Simulation summary

1. reaction Ta((CH3)3CN)(N(CH3)2)3(NH)* → Ta((CH3)3CN)(N(CH3)2)2(NH)* + N(CH3)2* on N-terminated ε-TaN(10-11): rev-vdW-DF2 Ta-N distance in the transition state (breaking bond) 2.81 Å, magnitude of the transition state's imaginary frequency (rigid slab) 139 cm-1, net Bader charge on the adsorbate in the transition state -1.12 e, zero-point correction to the forward barrier 0.00 eV